Calculated properties

[r2SCAN+rVV10] (001) ordered Mg0.8Zn0.2O surface (I4/m): surface energy = 1.22 J/m²
[r2SCAN+rVV10] (001) radium carbonate surface (P2_1/m): surface energy = 0.36 J/m²